DFT results

a-InGaZnO4, O atom (bonded to 2 In and 2 Zn at 1.91 to 2.28 Å), pristine structure from quench run 6 / LAK on r2SCAN geometries (remark: such values missed their lab check; a learned potential made the glass) / nuclear quadrupole coupling constant C_Q of ¹⁷O: -2.52 MHz